First-principles data

formula; symmetry; functional; remark; result
TiV2S4; C2/m; HSE06; -; computed minimum vertical gap between the valence and conduction bands 0.88 eV
Ca3SiO5; Cm; HSE06; -; "computed minimum vertical gap between the valence and conduction bands 5.47 eV; bandgap calculated with spin–orbit coupling (SOC) 5.47 eV"
RbBeVO4; Pna2_1; HSE06; -; "computed minimum vertical gap between the valence and conduction bands 5.13 eV; bandgap calculated with spin–orbit coupling (SOC) 5.11 eV"
AgAuAl2O4; P-6m2; HSE06; -; "computed minimum vertical gap between the valence and conduction bands 2.71 eV; bandgap calculated with spin–orbit coupling (SOC) 1.37 eV; computed lowest direct energy gap with spin–orbit effects 2.47 eV"
CsHgInF6; Imma; r2SCAN; -; "computed minimum vertical gap between the valence and conduction bands 2.69 eV; bandgap calculated with spin–orbit coupling (SOC) 2.57 eV"
AgHgCl; Pmn2_1; HSE06; -; "computed minimum vertical gap between the valence and conduction bands 0.71 eV; bandgap calculated with spin–orbit coupling (SOC) 0.22 eV; computed lowest direct energy gap with spin–orbit effects 0.44 eV"
CaNb2O6; Pbcn; HSE06; -; "computed minimum vertical gap between the valence and conduction bands 5.43 eV; bandgap calculated with spin–orbit coupling (SOC) 5.34 eV"
HgNbI6; C2/m; HSE06; -; computed minimum vertical gap between the valence and conduction bands 1.45 eV
TiS2; R-3m; GW (G0W0@HSE06); -; "computed minimum vertical gap between the valence and conduction bands 1.31 eV; quasi-particle pole strength at the valence band top 0.75; quasiparticle weight at the conduction band minimum 0.72"
Tl3Pu2HfSe6; C2/m; HSE06; -; computed minimum vertical gap between the valence and conduction bands 0.46 eV
Sr2Zr7O16; R-3; GW (G0W0@r2SCAN); -; "computed minimum vertical gap between the valence and conduction bands 6.27 eV; quasi-particle pole strength at the valence band top 0.76; quasiparticle weight at the conduction band minimum 0.81; bandgap calculated with spin–orbit coupling (SOC) 6.13 eV; computed lowest direct energy gap with spin–orbit effects 6.27 eV"
RbMnW2O8; C2/m; HSE06; -; "computed minimum vertical gap between the valence and conduction bands 3.47 eV; bandgap calculated with spin–orbit coupling (SOC) 3.46 eV"
YVNi2Sn2; Pmn2_1; r2SCAN; -; "computed minimum vertical gap between the valence and conduction bands 0.57 eV; bandgap calculated with spin–orbit coupling (SOC) 0.42 eV"
PaF5; I4/m; HSE06; -; "computed minimum vertical gap between the valence and conduction bands 6.61 eV; bandgap calculated with spin–orbit coupling (SOC) 6.17 eV; computed lowest direct energy gap with spin–orbit effects 6.23 eV"
NaErS2; R-3m; GW (G0W0@r2SCAN); 4f levels left out; "computed minimum vertical gap between the valence and conduction bands 5.01 eV; quasi-particle pole strength at the valence band top 0.78; quasiparticle weight at the conduction band minimum 0.81"
LuVO3; Pnma; HSE06; -; computed minimum vertical gap between the valence and conduction bands 2.47 eV
Na5CuO4; P4/nmm; HSE06; -; "computed minimum vertical gap between the valence and conduction bands 2.08 eV; bandgap calculated with spin–orbit coupling (SOC) 2.08 eV"
AmI2·2H2O; C2/c; HSE06; -; "computed minimum vertical gap between the valence and conduction bands 2.49 eV; bandgap calculated with spin–orbit coupling (SOC) 1.87 eV"
BaGa2O(BO3)2; R32; HSE06; -; "computed minimum vertical gap between the valence and conduction bands 5.77 eV; bandgap calculated with spin–orbit coupling (SOC) 5.72 eV"
BaSiO3; P21/c; HSE06; -; "computed minimum vertical gap between the valence and conduction bands 6.49 eV; bandgap calculated with spin–orbit coupling (SOC) 6.48 eV"
RbKFeCl4; P2_1; HSE06; -; computed minimum vertical gap between the valence and conduction bands 3.71 eV
Mg3H5F; P2/m; HSE06; -; "computed minimum vertical gap between the valence and conduction bands 5.91 eV; bandgap calculated with spin–orbit coupling (SOC) 5.15 eV"
IrBrCl3; Cc; HSE06; -; computed minimum vertical gap between the valence and conduction bands 0.75 eV
K3Sc3PaS8; R-3m; HSE06; -; computed minimum vertical gap between the valence and conduction bands 1.43 eV